Calculated properties

ScGa2MoO6 (C2/c, #15) by r²SCAN+U → magnetic moment per atom 0.00 μB per atom
Cs3IrCl7 (P4/mbm) by r²SCAN+rVV10 → magnetic moment per atom 0.00 μB per atom
TaMnB4 (P6/mmm, #191) by r2SCAN meta-GGA → magnetic moment per atom 0.48 μB per atom
CsScUSe5 (Cmcm, #63) by r²SCAN+rVV10 → magnetic moment per atom 0.00 μB per atom
K2VBr6 (C2/m, #12) by r²SCAN+U+rVV10 → magnetic moment per atom 0.11 μB per atom
Ti4Pd3Zn2 (P-3m1, #164) by r2SCAN meta-GGA → magnetic moment per atom 0.19 μB per atom
Mn4Ni2GeSi (P-4m2, #115) by r2SCAN meta-GGA → magnetic moment per atom 0.08 μB per atom
NiGeAsO6 (P-31c, #163) by r²SCAN+U → magnetic moment per atom 0.33 μB per atom
Zr2N (P-3m1, #164) by r2SCAN meta-GGA → magnetic moment per atom 0.18 μB per atom
CsNa2Fe3(P2O7)2Cl (C2/c, #15) by r²SCAN+U → magnetic moment per atom 0.00 μB per atom
CuGaAlO4 (P4122, #91) by r2SCAN meta-GGA → magnetic moment per atom 0.00 μB per atom
Fe3NiAl4 (P2/m) by r2SCAN meta-GGA → magnetic moment per atom 0.00 μB per atom
Li3Y2PuTe6 (C2/m, #12) by r²SCAN+rVV10 → magnetic moment per atom 0.00 μB per atom
La3Y13 (Amm2) by r2SCAN meta-GGA → magnetic moment per atom 0.00 μB per atom
Sr2PuVO6 (P21/c, #14) by r²SCAN+U → magnetic moment per atom 0.50 μB per atom
V2O3F3 (C2) by r²SCAN+U → magnetic moment per atom 0.00 μB per atom
LiCeSn2Br8 (P2/m, #10) by r²SCAN+U → magnetic moment per atom 0.08 μB per atom
SrLaFe2O6 (R32) by r²SCAN+U → magnetic moment per atom 0.90 μB per atom
Li3MnSiO4(CO3) (P21/m) by r²SCAN+U → magnetic moment per atom 0.00 μB per atom
Co2NpCl8 (C2/c, #15) by r²SCAN+U+rVV10 → magnetic moment per atom 0.27 μB per atom
RbCeCdTe3 (Cmcm, #63) by r²SCAN+rVV10 → magnetic moment per atom 0.00 μB per atom
In2CrTiF8 (P-1, #2) by r²SCAN+U+rVV10 → magnetic moment per atom 0.00 μB per atom
RbCrP2Se7 (C2) by r²SCAN+rVV10 → magnetic moment per atom 0.00 μB per atom
Bi2HfF11 (Ibam, #72) by r2SCAN meta-GGA → magnetic moment per atom 0.00 μB per atom
Cs2YbCuCl6 (Fm-3m, #225) by r²SCAN+rVV10 → magnetic moment per atom 0.10 μB per atom
RbKReBr6 (P-31c, #163) by r²SCAN+rVV10 → magnetic moment per atom 0.00 μB per atom
Tl4V3F10 (I4/mmm, #139) by r²SCAN+U → magnetic moment per atom 0.00 μB per atom
CaYbGe2N4 (I-4) by r2SCAN meta-GGA → magnetic moment per atom 0.00 μB per atom
TiNi8 (I4/mmm) by r2SCAN meta-GGA → magnetic moment per atom 0.39 μB per atom
FeRu6Al5 (Immm, #71) by r2SCAN meta-GGA → magnetic moment per atom 0.00 μB per atom
KMgCrBr6 (P-31c) by r²SCAN+U+rVV10 → magnetic moment per atom 0.33 μB per atom
CoFeV4O12 (P1, #1) by r²SCAN+U → magnetic moment per atom 0.39 μB per atom